DFT results

Q: What does r2SCAN give for Eu3Os2O10 (C2/m)?
A: The shortest Os–O distance is 1.87 Å and the shortest Eu–O distance is 2.34 Å.